First-principles data

Calculations on cubic Ge₃N₄ (I4̄3d, cubic) with TPSS (remark: doubtful: it includes the strain energy of another functional's geometry) yield a structural energy difference relative to the P31c form of 51.21 meV per atom.
With DFT-r2SCAN, we obtain for beta-Si3N4 (P63/m) (remark: doubtful: it includes the strain energy of another functional's geometry) a structural energy difference relative to the P31c form of -3.37 meV per atom.
Calculations on beta-Sn₃N₄ (P6₃/m, hexagonal) with r²SCAN+D3(BJ) (remark: doubtful: it includes the strain energy of another functional's geometry) yield a structural energy difference relative to the P31c form of -6.37 meV per atom.